Relaxed structures from a DFT study of interstitial H in amorphous In-Ge oxide (In:Ge = 5:1)

They can include metastable forms and reference structures, such as a clean host or a free molecule. Learned potentials proposed many of the starting structures, and made any amorphous part.

A periodic cell (Ge10HIn50O95, charge +1), relaxed in r2SCAN:
156
Lattice="12.6185 0 0 0 12.6185 0 0 0 12.6185" pbc="T T T"
O 11.09 2.884 0.095
O 10.344 0.11 0.196
O 4.807 1.297 0.241
O 11.186 9.615 0.157
O 3.027 12.012 0.248
In 4.641 8.366 0.272
O 8.695 4.68 0.432
In 7.984 6.833 0.724
O 6.734 8.497 0.808
In 7.561 10.426 0.926
In 5.01 5.117 1.146
O 6.032 11.848 1.111
O 0.452 12.236 1.076
In 11.201 7.759 1.157
In 12.393 1.696 1.279
O 3.615 6.738 1.264
In 11.267 11.267 1.442
O 11.169 5.568 1.493
In 6.301 1.229 1.79
O 2.028 1.854 1.784
O 8.387 1.905 1.94
O 5.977 3.386 2.009
O 1.388 5.354 1.982
O 9.217 11.134 2.072
O 4.502 9.179 2.22
O 6.903 6.017 2.325
In 2.251 12.349 2.281
In 7.946 4.046 2.41
O 0.26 7.809 2.37
O 9.424 7.782 2.391
Ge 12.386 5.069 2.63
O 1.819 10.311 2.826
O 12.522 3.293 2.903
O 3.729 4.253 2.86
O 11.373 0.713 3.028
In 6.113 7.932 3.119
O 7.206 9.715 3.133
O 11.671 10.115 3.209
In 9.293 0.422 3.345
O 4.947 1.444 3.443
In 2.865 6.293 3.369
Ge 0.653 9.089 3.449
In 1.981 3.098 3.47
Ge 3.445 9.689 3.534
O 7.2 0.135 3.621
In 9.261 9.642 3.593
O 3.842 11.547 3.558
Ge 4.926 3.19 3.673
O 9.121 4.644 3.944
O 4.847 6.565 3.978
O 2.368 8.245 3.978
O 11.766 5.873 4.057
In 5.991 11.116 4.099
O 1.714 0.857 4.215
In 9.687 6.582 4.216
O 6.32 3.753 4.606
In 12.343 1.317 4.832
O 8.992 1.914 4.834
O 1.657 4.876 4.832
O 4.8 9.418 4.77
O 9.599 11.403 4.852
O 3.538 2.757 4.957
O 7.532 7.192 4.987
O 10.04 8.428 5.132
O 0.446 9.371 5.213
In 3.601 0.542 5.294
In 7.023 1.452 5.287
In 11.515 10.69 5.329
In 6.026 5.691 5.466
In 9.685 3.644 5.697
O 5.335 12.091 5.806
O 11.748 3.061 5.866
In 12.511 5.464 5.954
O 7.474 9.936 5.971
O 12.06 12.457 6.215
O 4.154 5.518 6.376
O 10.233 5.726 6.354
Ge 7.549 8.26 6.419
In 2.754 3.935 6.5
O 5.562 1.989 6.614
O 2.88 10.626 6.745
O 1.384 2.326 6.899
In 4.753 9.684 6.897
In 8.868 11.177 6.9
O 7.848 0.358 6.969
O 0.05 7.297 7.039
In 10.668 7.887 7.119
In 1.343 8.993 7.065
O 5.968 7.907 7.15
O 3.221 8.117 7.245
O 10.755 10.072 7.294
O 6.758 5.215 7.383
O 3.482 0.298 7.662
Ge 12.466 2.808 7.706
O 8.969 3.365 7.676
Ge 3.493 6.479 7.678
O 8.642 7.897 7.744
In 5.778 0.166 7.799
O 1.974 5.594 7.793
O 12.111 4.579 7.89
In 5.953 3.431 8.046
O 11.235 1.629 8.246
O 0.803 10.755 8.184
O 3.76 3.456 8.291
O 5.945 10.771 8.327
In 11.768 12.084 8.299
Ge 2.505 11.419 8.354
In 8.915 1.449 8.562
In 9.922 5.004 8.599
O 9.597 11.993 8.756
In 2.525 1.794 8.902
In 6.486 6.688 8.91
O 6.739 1.629 9.066
O 10.875 6.909 9.149
H 10.558 9.754 9.098
In 0.413 6.1 9.208
O 4.4 6.33 9.183
O 0.681 2.703 9.339
O 3.331 10.079 9.354
O 1.061 8.206 9.512
O 2.064 12.518 9.718
O 8.254 5.747 9.836
O 5.753 4.001 10.11
O 7.082 8.338 10.108
O 10.428 9.568 10.061
In 9.107 7.786 10.175
O 10.888 4.216 10.334
In 3.646 4.528 10.255
In 6.359 10.347 10.322
Ge 2.367 9.078 10.419
O 11.911 12.324 10.426
O 9.638 1.451 10.562
In 11.739 2.137 10.64
O 3.603 2.31 10.628
O 1.722 5.343 10.651
O 5.44 12.351 10.809
In 5.694 1.829 10.899
In 9.875 11.811 10.935
In 12.176 8.838 11.088
In 7.351 4.518 11.351
O 1.254 10.053 11.397
O 3.107 7.916 11.493
O 8.079 10.846 11.523
In 1.137 12.166 11.599
O 4.956 10.168 11.913
O 0.863 1.686 11.956
O 7.303 2.521 12.012
O 12.536 7.008 12.108
O 9.692 7.103 12.108
In 10.672 5.028 12.185
O 6.196 6.007 12.253
Ge 4.749 11.957 12.421
O 3.48 4.369 12.453
In 9.206 1.897 12.603
In 2.877 2.317 12.571
In 1.928 6.214 12.564

A periodic cell (Ge10HIn50O95, charge +1), relaxed in HSE06:
156
Lattice="12.6185 0 0 0 12.6185 0 0 0 12.6185" pbc="T T T"
O 11.059 2.826 0.102
O 10.283 0.051 0.178
O 4.823 1.301 0.241
O 11.175 9.612 0.173
O 3.04 12.024 0.244
In 4.638 8.409 0.294
O 8.671 4.676 0.458
In 7.975 6.834 0.718
O 6.744 8.512 0.798
In 7.568 10.436 0.912
In 5.013 5.118 1.122
In 11.207 7.746 1.139
O 6.047 11.856 1.095
O 0.434 12.255 1.08
O 3.651 6.75 1.239
In 12.41 1.713 1.292
O 11.23 5.564 1.443
In 11.254 11.265 1.435
In 6.289 1.223 1.81
O 2.062 1.843 1.79
O 8.36 1.89 1.93
O 5.97 3.4 2.007
O 1.418 5.44 1.977
O 9.208 11.111 2.081
O 4.513 9.179 2.248
O 6.888 6.031 2.312
In 2.249 12.345 2.268
In 7.929 4.044 2.416
O 0.2 7.827 2.422
O 9.435 7.762 2.384
Ge 12.43 5.098 2.607
O 12.585 3.327 2.84
O 1.828 10.318 2.823
O 3.725 4.263 2.864
O 11.35 0.764 3.037
In 6.122 7.916 3.119
O 7.199 9.692 3.16
O 11.693 10.165 3.221
In 9.28 0.42 3.356
In 2.886 6.314 3.357
O 4.971 1.474 3.46
In 1.995 3.091 3.478
Ge 0.65 9.116 3.452
Ge 3.446 9.701 3.546
O 7.196 0.109 3.619
In 9.255 9.624 3.587
O 3.838 11.558 3.554
Ge 4.93 3.218 3.672
O 9.108 4.636 3.94
O 11.761 5.832 4.04
O 4.842 6.593 4.002
O 2.367 8.258 3.955
In 5.992 11.098 4.118
O 1.712 0.873 4.221
In 9.7 6.563 4.201
O 6.301 3.795 4.602
In 12.344 1.287 4.843
O 8.946 1.914 4.83
O 1.647 4.867 4.84
O 4.771 9.456 4.805
O 9.595 11.385 4.847
O 3.542 2.769 4.958
O 7.519 7.181 5.001
O 10.04 8.406 5.108
O 0.461 9.389 5.213
In 3.612 0.568 5.271
In 7 1.405 5.296
In 11.503 10.668 5.339
In 6.011 5.698 5.485
In 9.691 3.626 5.683
O 5.36 12.166 5.772
O 11.745 3.029 5.86
In 12.503 5.463 5.944
O 7.483 9.926 6.009
O 12.038 12.436 6.211
O 10.259 5.707 6.325
O 4.14 5.526 6.388
Ge 7.546 8.248 6.423
In 2.746 3.944 6.5
O 5.58 2.005 6.623
O 2.89 10.615 6.767
O 1.387 2.342 6.918
In 4.731 9.649 6.935
In 8.884 11.173 6.891
O 7.849 0.338 6.985
O 0.048 7.302 7.027
In 10.659 7.86 7.099
In 1.339 9.002 7.065
O 5.97 7.904 7.163
O 3.204 8.11 7.288
O 10.738 10.034 7.281
O 6.727 5.205 7.4
O 3.474 0.299 7.66
Ge 12.465 2.805 7.708
O 9.011 3.356 7.67
Ge 3.494 6.471 7.7
O 8.645 7.851 7.723
In 5.768 0.168 7.793
O 1.977 5.598 7.807
O 12.122 4.571 7.884
In 5.927 3.43 8.06
O 11.243 1.62 8.236
O 0.803 10.774 8.163
O 3.742 3.461 8.296
O 5.898 10.778 8.338
In 11.777 12.098 8.302
Ge 2.504 11.429 8.353
In 8.91 1.443 8.556
In 9.943 4.975 8.611
O 9.623 11.986 8.737
In 2.519 1.799 8.903
In 6.497 6.683 8.91
O 6.73 1.624 9.058
O 10.875 6.87 9.127
H 10.57 9.723 9.098
In 0.425 6.124 9.194
O 4.415 6.315 9.188
O 0.665 2.683 9.346
O 3.31 10.098 9.364
O 1.053 8.228 9.526
O 2.048 12.531 9.706
O 8.257 5.722 9.834
O 5.741 3.982 10.122
O 7.115 8.337 10.078
O 10.44 9.532 10.055
In 9.126 7.748 10.172
In 3.641 4.52 10.262
In 6.365 10.341 10.317
O 10.872 4.19 10.359
Ge 2.354 9.101 10.424
O 11.908 12.327 10.429
O 9.637 1.43 10.548
In 11.73 2.123 10.643
O 3.599 2.304 10.631
O 1.737 5.383 10.646
O 5.449 12.357 10.815
In 5.698 1.827 10.894
In 9.865 11.805 10.906
In 12.186 8.882 11.111
In 7.351 4.507 11.343
O 1.252 10.092 11.39
O 3.108 7.967 11.509
O 8.073 10.844 11.504
In 1.137 12.194 11.595
O 4.972 10.182 11.912
O 0.865 1.698 11.974
O 7.329 2.518 11.968
O 9.687 7.066 12.104
O 12.594 7.097 12.13
In 10.611 4.958 12.211
O 6.222 5.987 12.25
O 3.483 4.364 12.45
Ge 4.761 11.968 12.418
In 1.942 6.263 12.547
In 9.187 1.839 12.599
In 2.891 2.318 12.576

A periodic cell (Ge10HIn50O95, charge -1), relaxed in r2SCAN:
156
Lattice="12.6185 0 0 0 12.6185 0 0 0 12.6185" pbc="T T T"
O 11.17 3.041 0.01
O 11.129 9.664 0.096
O 2.998 12.097 0.2
O 4.843 1.253 0.275
In 4.538 8.329 0.291
O 8.707 4.684 0.359
In 7.893 6.766 0.608
O 6.615 8.391 0.844
In 7.509 10.317 0.924
In 5.005 5.049 1.116
O 6.027 11.793 1.123
O 0.468 12.231 1.06
In 12.418 1.768 1.203
O 3.556 6.663 1.248
In 11.171 7.822 1.178
O 10.602 0.702 1.287
In 11.272 11.282 1.403
O 11.128 5.618 1.517
In 6.343 1.205 1.812
O 1.978 1.877 1.757
O 8.351 1.966 1.895
O 9.207 11.07 1.931
O 1.335 5.317 2.016
O 5.968 3.364 2.06
O 4.441 9.092 2.231
O 6.875 5.967 2.259
O 0.33 7.853 2.289
In 2.237 12.356 2.286
In 7.967 4.041 2.353
O 9.464 7.792 2.474
Ge 12.309 5.058 2.651
O 1.83 10.303 2.732
O 3.734 4.275 2.845
O 12.47 3.274 2.913
In 6.118 7.868 3.092
O 7.22 9.655 3.111
O 11.563 10.011 3.1
In 9.446 0.497 3.227
In 1.983 3.179 3.411
In 2.813 6.334 3.365
Ge 0.618 9.147 3.398
O 7.276 0.077 3.532
Ge 3.437 9.704 3.531
O 3.884 11.528 3.489
O 5.069 1.488 3.583
In 9.302 9.659 3.57
O 11.587 0.273 3.731
Ge 4.956 3.264 3.713
O 9.214 4.603 3.837
O 11.751 5.958 4.046
O 4.783 6.575 3.969
O 2.311 8.294 4.066
In 6.04 11.082 4.061
O 1.914 0.86 4.211
In 9.627 6.56 4.274
O 8.949 1.922 4.739
O 6.284 3.869 4.682
O 4.799 9.409 4.739
O 1.591 4.918 4.833
O 9.514 11.406 4.779
O 7.474 7.114 4.882
O 3.523 2.866 4.952
In 0.065 1.362 5.109
O 0.438 9.715 5.081
In 11.58 11.168 5.119
In 7.025 1.368 5.222
In 3.757 0.647 5.295
O 9.595 8.421 5.358
In 9.666 3.608 5.647
In 5.918 5.797 5.55
O 5.403 12.061 5.771
O 11.708 3.023 5.909
In 12.433 5.586 5.976
O 7.378 9.958 6.032
O 10.169 5.655 6.283
Ge 7.771 8.254 6.273
O 4.034 5.603 6.43
In 2.675 4.005 6.501
O 12.396 12.495 6.494
O 5.516 1.9 6.558
O 12.577 7.526 6.722
O 2.963 10.609 6.735
O 1.359 2.328 6.825
In 1.4 9.041 6.795
In 4.862 9.601 6.847
In 8.866 11.214 6.848
O 7.873 0.396 6.954
O 6.09 7.807 6.997
O 10.795 10.333 7.087
O 3.226 8.153 7.348
In 10.727 8.243 7.338
O 6.705 5.114 7.385
O 3.542 0.231 7.75
Ge 12.438 2.829 7.686
O 9.036 3.356 7.663
In 5.819 0.096 7.793
O 12.078 4.6 7.831
O 1.829 5.652 7.847
Ge 3.369 6.498 7.784
O 8.657 7.912 7.783
In 5.883 3.34 8.006
O 0.847 10.521 8.226
O 3.701 3.449 8.269
O 5.894 10.709 8.346
Ge 2.491 11.332 8.349
O 11.331 1.618 8.388
In 11.795 11.918 8.42
In 9.925 5.087 8.494
In 8.978 1.485 8.639
In 6.464 6.622 8.815
O 9.522 12.032 8.813
In 2.515 1.744 8.868
O 6.74 1.577 9.043
O 10.91 6.937 9.053
O 4.358 6.279 9.22
O 0.785 2.874 9.267
In 0.3 5.888 9.447
O 3.306 10.086 9.463
O 1.005 8.031 9.595
O 1.794 12.502 9.576
O 8.3 5.714 9.808
O 10.373 9.417 9.94
O 5.757 3.915 10.068
In 9.008 7.838 10.147
O 6.907 8.186 10.084
In 3.679 4.459 10.305
O 11.28 4.604 10.29
In 6.178 10.183 10.322
Ge 2.27 9.011 10.403
O 9.702 2.147 10.506
O 3.631 2.18 10.586
In 11.81 2.444 10.596
O 11.741 12.043 10.566
O 1.765 5.24 10.783
In 9.746 11.263 10.813
O 5.476 12.277 10.844
In 5.728 1.758 10.897
In 12.062 8.801 10.983
In 7.404 4.408 11.267
O 1.178 9.99 11.394
O 3.041 7.882 11.508
O 7.955 10.318 11.484
In 1.048 12.1 11.56
O 0.848 1.644 11.859
O 7.302 2.456 12.026
O 4.845 10.138 11.967
H 9.1 12.551 11.966
O 12.455 6.99 12.114
O 9.632 7.154 12.11
In 10.676 5.131 12.18
O 6.185 5.868 12.181
Ge 4.743 11.934 12.448
In 2.897 2.183 12.531
O 3.562 4.197 12.46
In 9.282 1.813 12.555
In 1.844 6.244 12.604

A periodic cell (Ge10HIn50O95, charge -1), relaxed in HSE06:
156
Lattice="12.6185 0 0 0 12.6185 0 0 0 12.6185" pbc="T T T"
O 11.152 3.029 0.003
O 11.136 9.653 0.148
O 3.011 12.115 0.196
O 4.861 1.261 0.263
O 8.691 4.677 0.348
In 4.518 8.376 0.317
In 7.855 6.761 0.55
O 6.612 8.402 0.83
In 7.504 10.328 0.923
In 4.996 5.048 1.083
O 6.037 11.808 1.107
O 0.455 12.237 1.053
In 12.417 1.774 1.191
O 3.575 6.672 1.226
In 11.179 7.811 1.195
O 10.604 0.711 1.325
In 11.259 11.289 1.414
O 11.156 5.615 1.501
O 1.986 1.875 1.743
In 6.342 1.203 1.814
O 8.331 1.962 1.879
O 9.197 11.061 1.938
O 5.972 3.39 2.045
O 1.351 5.378 2.017
O 6.88 5.985 2.223
In 7.966 4.049 2.331
O 0.297 7.865 2.349
O 4.455 9.095 2.26
In 2.23 12.353 2.257
O 9.504 7.793 2.508
Ge 12.336 5.077 2.642
O 1.842 10.317 2.743
O 3.732 4.293 2.833
O 12.511 3.298 2.862
In 6.138 7.849 3.074
O 7.223 9.636 3.121
O 11.583 10.058 3.123
In 9.44 0.502 3.243
In 2.833 6.359 3.35
In 1.991 3.186 3.391
Ge 0.627 9.173 3.413
O 5.062 1.523 3.531
Ge 3.448 9.726 3.544
O 3.886 11.548 3.479
O 7.265 0.077 3.553
In 9.312 9.651 3.566
Ge 4.96 3.294 3.688
O 11.563 0.294 3.783
O 9.178 4.601 3.841
O 4.786 6.602 3.976
O 2.325 8.312 4.047
O 11.74 5.911 4.051
In 6.09 11.049 4.125
O 1.905 0.867 4.187
In 9.626 6.545 4.276
O 8.934 1.926 4.738
O 6.256 3.905 4.669
O 1.591 4.904 4.838
O 4.779 9.455 4.776
O 9.513 11.387 4.781
O 3.523 2.864 4.921
O 7.46 7.108 4.894
In 3.789 0.652 5.146
In 0.086 1.336 5.142
O 0.45 9.727 5.093
In 11.575 11.168 5.123
In 7.038 1.351 5.25
O 9.58 8.404 5.351
In 9.692 3.596 5.631
In 5.903 5.802 5.559
O 5.4 12.12 5.749
O 11.72 2.999 5.911
In 12.447 5.589 5.976
O 7.39 9.96 6.034
O 10.181 5.634 6.268
Ge 7.764 8.253 6.266
O 4.017 5.599 6.429
In 2.682 3.986 6.486
O 12.398 12.468 6.505
O 5.536 1.92 6.551
O 12.577 7.53 6.709
O 1.363 2.322 6.837
In 1.388 9.059 6.815
O 2.964 10.604 6.778
In 8.878 11.207 6.847
In 4.821 9.567 6.887
O 7.87 0.369 6.965
O 6.087 7.817 7.005
O 10.787 10.312 7.092
In 10.717 8.222 7.302
O 6.668 5.115 7.398
O 3.197 8.134 7.363
O 9.069 3.341 7.65
Ge 12.444 2.825 7.687
In 5.793 0.094 7.788
O 12.081 4.592 7.827
Ge 3.355 6.479 7.788
O 8.655 7.904 7.761
O 3.576 0.196 7.863
O 1.821 5.641 7.855
In 5.861 3.338 8.01
O 0.858 10.518 8.245
O 3.686 3.442 8.265
O 5.873 10.701 8.347
O 11.35 1.612 8.385
Ge 2.502 11.334 8.386
In 11.809 11.907 8.427
In 9.934 5.071 8.473
In 8.982 1.479 8.637
In 6.459 6.629 8.813
O 9.533 12.031 8.802
In 2.511 1.733 8.877
O 6.733 1.572 9.026
O 10.892 6.918 9.015
O 4.357 6.265 9.211
O 0.785 2.872 9.268
In 0.298 5.892 9.448
O 3.286 10.079 9.49
O 0.979 8.036 9.635
O 1.748 12.507 9.579
O 8.3 5.684 9.789
O 10.356 9.388 9.993
O 5.739 3.894 10.068
In 9.033 7.788 10.12
O 6.942 8.185 10.069
In 3.668 4.447 10.303
O 11.286 4.622 10.309
In 6.186 10.183 10.319
Ge 2.247 9.016 10.422
O 9.734 2.099 10.501
O 3.623 2.177 10.588
In 11.813 2.471 10.593
O 11.737 11.966 10.558
O 1.774 5.272 10.784
In 9.729 11.258 10.787
O 5.47 12.282 10.84
In 5.727 1.751 10.88
In 12.059 8.839 11.029
In 7.4 4.388 11.243
O 1.178 10.005 11.415
O 3.033 7.913 11.533
O 7.927 10.379 11.487
In 1.025 12.109 11.554
O 0.832 1.645 11.861
O 7.333 2.441 11.966
O 4.856 10.152 11.966
H 9.166 12.523 12.003
O 12.471 7.038 12.143
O 9.613 7.129 12.104
In 10.647 5.115 12.192
O 6.189 5.837 12.156
O 3.565 4.181 12.446
Ge 4.754 11.947 12.441
In 9.287 1.791 12.549
In 2.906 2.173 12.527
In 1.843 6.284 12.593

A periodic cell (Ge10In50O95), relaxed in r2SCAN:
155
Lattice="12.6185 0 0 0 12.6185 0 0 0 12.6185" pbc="T T T"
In 9.266 1.978 0.048
O 11.159 3.012 0.02
In 4.643 8.289 0.247
O 11.194 9.614 0.162
O 3.021 12.126 0.236
O 4.872 1.307 0.269
O 8.668 4.7 0.429
In 7.966 6.813 0.733
O 6.716 8.466 0.775
In 7.519 10.382 0.946
In 4.957 5.079 1.143
O 0.469 12.211 1.095
O 10.526 0.629 1.178
In 12.388 1.701 1.242
In 11.222 7.762 1.182
O 6.003 11.819 1.155
O 3.532 6.694 1.27
In 11.291 11.242 1.431
O 11.147 5.57 1.496
O 1.977 1.867 1.776
In 6.306 1.208 1.857
O 8.309 1.991 1.941
O 5.927 3.38 2.036
O 1.33 5.263 2.048
O 9.228 11.055 1.954
O 4.476 9.089 2.201
O 6.845 6.016 2.309
In 2.233 12.355 2.324
In 7.887 4.074 2.439
O 0.334 7.795 2.361
O 9.472 7.746 2.461
Ge 12.298 5.013 2.664
O 1.839 10.28 2.719
O 12.439 3.224 2.942
O 3.716 4.274 2.871
O 7.23 9.655 3.12
O 11.584 9.994 3.136
In 9.433 0.477 3.226
In 6.085 7.895 3.159
In 1.97 3.171 3.426
In 2.796 6.327 3.375
Ge 0.646 9.123 3.421
O 7.279 0.078 3.537
Ge 3.457 9.691 3.504
O 3.875 11.52 3.506
O 5.045 1.484 3.587
In 9.311 9.624 3.569
O 11.586 0.318 3.67
Ge 4.932 3.255 3.729
O 9.177 4.584 3.9
O 4.765 6.564 4.003
O 11.721 5.895 4.065
O 2.339 8.294 4.076
In 6.043 11.089 4.063
O 1.87 0.858 4.25
In 9.625 6.534 4.29
O 6.313 3.858 4.631
O 4.83 9.405 4.721
O 8.967 1.889 4.769
O 9.542 11.391 4.756
O 1.576 4.882 4.866
O 7.476 7.112 4.902
O 3.522 2.844 4.973
In 0.003 1.428 5.107
O 0.463 9.697 5.104
In 11.611 11.167 5.086
In 7.028 1.354 5.245
In 3.718 0.623 5.327
O 9.615 8.388 5.351
In 5.95 5.765 5.549
In 9.616 3.583 5.711
O 5.427 12.109 5.759
O 11.68 3.075 5.991
In 12.408 5.511 5.996
O 7.4 9.948 6.019
O 10.158 5.625 6.348
Ge 7.794 8.248 6.284
O 4.087 5.545 6.436
In 2.685 3.983 6.526
O 12.268 12.56 6.474
O 5.562 1.958 6.59
O 3.018 10.615 6.729
O 0.001 7.455 6.8
In 1.44 9.018 6.799
In 4.904 9.625 6.847
In 8.895 11.199 6.8
O 1.32 2.341 6.883
O 7.875 0.372 6.967
O 6.114 7.846 7.026
O 10.838 10.268 7.041
O 3.274 8.143 7.292
In 10.75 8.189 7.328
O 6.741 5.171 7.413
O 3.531 0.27 7.704
O 8.951 3.31 7.732
In 5.823 0.141 7.796
Ge 12.425 2.847 7.785
O 1.904 5.661 7.842
Ge 3.447 6.498 7.755
O 8.69 7.899 7.788
O 12.104 4.626 7.938
In 5.939 3.39 8.044
O 0.899 10.559 8.169
O 3.718 3.439 8.293
O 5.919 10.762 8.348
Ge 2.546 11.336 8.345
In 11.807 11.825 8.366
O 11.254 1.673 8.482
In 9.87 5.065 8.53
In 8.963 1.414 8.665
O 9.59 11.979 8.694
In 6.497 6.737 8.839
In 2.517 1.744 8.9
O 6.767 1.594 9.074
O 10.945 6.888 9.124
O 4.407 6.308 9.214
In 0.38 6.052 9.338
O 0.751 2.8 9.358
O 3.354 10.07 9.439
O 1.041 8.12 9.581
O 1.909 12.473 9.626
O 8.241 5.807 9.824
O 10.385 9.456 10.003
O 5.732 3.945 10.118
O 7.007 8.339 10.121
In 9.079 7.847 10.178
O 10.768 4.226 10.298
In 3.644 4.479 10.282
In 6.265 10.314 10.338
Ge 2.35 9.014 10.426
O 11.865 11.888 10.52
O 3.617 2.22 10.622
In 11.742 2.244 10.635
O 1.713 5.264 10.722
In 9.819 11.456 10.737
O 9.751 1.151 10.774
O 5.435 12.333 10.839
In 5.738 1.811 10.917
In 12.109 8.875 11.018
In 7.34 4.559 11.318
O 3.123 7.843 11.478
O 1.28 9.967 11.465
O 8.018 10.829 11.539
In 1.128 12.072 11.592
O 0.82 1.589 11.901
O 7.417 2.548 11.884
O 4.906 10.159 11.967
In 10.655 5.112 12.149
O 12.482 6.972 12.088
O 9.661 7.123 12.132
O 6.13 5.996 12.257
O 3.471 4.271 12.466
Ge 4.751 11.95 12.453
In 2.882 2.208 12.554
In 1.872 6.199 12.59

A periodic cell (Ge10HIn50O95, charge +1), relaxed in r2SCAN:
156
Lattice="12.6185 0 0 0 12.6185 0 0 0 12.6185" pbc="T T T"
O 11.103 2.858 0.033
In 1.943 6.219 0.005
O 10.279 0.016 0.055
O 3.001 12.007 0.223
O 4.806 1.286 0.252
In 4.63 8.361 0.292
O 11.18 9.599 0.257
O 8.732 4.67 0.408
In 7.994 6.825 0.715
O 6.728 8.475 0.822
In 7.497 10.429 0.939
O 0.437 12.25 1.04
O 5.988 11.85 1.141
In 12.453 1.742 1.227
In 5.057 5.106 1.173
In 11.233 7.654 1.194
O 3.634 6.718 1.297
O 11.194 5.492 1.51
In 11.228 11.403 1.503
In 6.298 1.235 1.803
O 2.032 1.862 1.763
O 8.416 1.887 1.899
O 1.392 5.325 2.014
O 9.188 11.133 2.045
O 6.026 3.384 2.068
O 4.537 9.169 2.236
O 6.917 6.003 2.318
In 2.253 12.34 2.259
In 8.006 4.031 2.398
O 0.293 7.81 2.366
O 9.455 7.761 2.408
Ge 12.395 5.029 2.678
O 1.867 10.274 2.679
O 12.538 3.249 2.929
O 3.758 4.263 2.88
O 11.344 0.694 2.952
In 6.137 7.91 3.128
O 7.213 9.701 3.143
O 11.67 10.118 3.15
In 9.255 0.453 3.358
In 2.874 6.294 3.403
Ge 0.683 9.133 3.398
O 4.979 1.471 3.496
In 2.017 3.102 3.46
Ge 3.461 9.69 3.526
O 7.183 0.123 3.596
In 9.275 9.64 3.563
O 3.826 11.542 3.573
Ge 4.948 3.22 3.722
O 9.158 4.661 3.929
O 4.853 6.577 4.012
O 2.375 8.262 3.979
O 11.763 5.869 4.07
In 5.999 11.1 4.119
O 1.725 0.846 4.173
In 9.685 6.601 4.287
O 6.291 3.805 4.694
In 12.356 1.335 4.761
O 8.908 1.97 4.796
O 1.655 4.9 4.829
O 4.803 9.421 4.785
O 9.582 11.434 4.802
O 3.521 2.768 4.973
O 7.539 7.193 5.017
O 0.578 9.607 5.12
O 10.018 8.477 5.153
In 11.525 10.761 5.25
In 3.585 0.547 5.313
In 6.954 1.44 5.274
In 5.979 5.745 5.548
In 9.672 3.661 5.696
O 11.712 3.023 5.821
O 5.36 12.143 5.785
In 12.532 5.56 5.978
O 7.448 9.953 5.996
O 12.083 12.504 6.169
O 4.09 5.551 6.439
O 10.208 5.763 6.372
Ge 7.578 8.276 6.439
In 2.722 3.947 6.511
O 5.521 1.988 6.635
O 1.376 2.316 6.849
O 0.018 7.462 6.804
O 2.931 10.632 6.768
O 7.84 0.386 6.946
In 4.768 9.638 6.915
In 8.866 11.21 6.868
In 1.375 9.032 6.97
O 5.998 7.883 7.164
In 10.704 8.051 7.188
O 10.781 10.211 7.186
O 3.213 8.112 7.264
O 6.735 5.22 7.436
Ge 12.437 2.779 7.621
O 3.472 0.301 7.667
O 9.001 3.409 7.688
In 5.772 0.162 7.803
O 12.074 4.556 7.809
O 1.857 5.601 7.831
Ge 3.388 6.476 7.754
O 8.677 7.968 7.772
In 5.922 3.423 8.046
O 11.245 1.595 8.21
O 0.822 10.727 8.177
In 11.738 12.011 8.247
O 3.728 3.482 8.309
O 5.91 10.768 8.337
Ge 2.517 11.398 8.379
In 8.919 1.481 8.538
In 9.928 5.098 8.554
O 9.542 12.025 8.752
In 2.513 1.794 8.897
In 6.442 6.664 8.96
O 6.737 1.624 9.065
O 4.337 6.338 9.236
O 10.947 7.015 9.154
O 0.677 2.752 9.276
In 0.327 5.765 9.422
O 3.302 10.047 9.405
O 1.106 8.027 9.499
O 2.079 12.51 9.729
O 8.307 5.775 9.854
O 5.786 4.019 10.096
O 7.019 8.315 10.125
In 9.082 7.879 10.175
In 3.696 4.508 10.309
O 11.195 4.471 10.28
O 10.352 9.557 10.332
In 6.316 10.331 10.329
Ge 2.305 9.015 10.418
O 11.902 12.363 10.362
O 9.668 1.662 10.498
In 11.777 2.086 10.576
O 3.633 2.291 10.61
O 1.765 5.225 10.788
In 12.114 8.634 10.839
In 9.873 11.668 10.827
O 5.424 12.338 10.816
In 5.71 1.808 10.901
In 7.383 4.501 11.342
O 1.105 9.975 11.32
O 8.023 10.821 11.537
O 3.063 7.921 11.561
In 1.099 12.102 11.562
O 0.892 1.664 11.908
O 4.95 10.164 11.946
O 7.294 2.51 12.029
O 12.528 6.974 12.121
O 9.713 7.128 12.14
In 10.698 5.014 12.182
O 6.226 5.983 12.248
H 10.352 9.59 12.367
Ge 4.731 11.953 12.429
In 9.213 1.837 12.548
In 2.896 2.293 12.548
O 3.573 4.316 12.493
